Simulation summary

crystal & system & theory & remark & result \\
\hline
cubic boron arsenide & nearest-neighbor H$_{i}$–C$_{As}$ pair, charge 0, C3v symmetry, local vibrational mode: the highest of 9, mainly a stretch of C-H & r2SCAN & rough, as the stretch pulls hard on its neighbours & harmonic wavenumber 1845 cm-1; harmonic wavenumber (64-site cell, one k-point) 1891 cm-1; harmonic wavenumber (D in place of the defect's H) 1322 cm-1 \\
β-Si$_{3}$N$_{4}$(0001) with 6.0 NH$_{2}$/nm² and 6.0 NH/nm² & band of the scissor of NH2 bonded to Si (4 modes per cell) at the reacting site before the step N-H* + HfCl4 → N-HfCl3* + HCl, slab model with a cell area of 1.5 nm² & PBEsol & such values missed their lab check in r2SCAN+rVV10 & harmonic wavenumber (intensity-weighted mean) 1444 cm-1 \\
OH-terminated α-cristobalite SiO$_{2}$(101) with 4.9 single Si-OH groups per nm² & band of the Si-O stretch of OH bonded to Si (mixed with the bend of OH bonded to Si; the lower in wavenumber of 2 such; one mode per cell) at the reacting site after the step Hf-O-H* + SiH3(NiPr2) → Hf-O-SiH3* + HNiPr2 (earlier: HfCl4 binds at O-H and loses Cl as HCl, then H2O replaces the grafted group's Cl with OH, releasing HCl (three times)), slab model with a cell area of 1.6 nm² & rev-vdW-DF2 & such values missed their lab check in r2SCAN+rVV10; the product may have lower forms & harmonic wavenumber 902 cm-1 \\
4H-silicon carbide & nearest-neighbor F$_{i}$–Mg$_{Si}$ pair, 4H polytype, charge -1, C1 but nearly Cs symmetry, local vibrational mode: the highest of 6 found about its light atoms, mainly a stretch of C-F & HSE06 at r²SCAN's lattice & the structure changed as it relaxed; further local modes may be missing & harmonic wavenumber 1092 cm-1 \\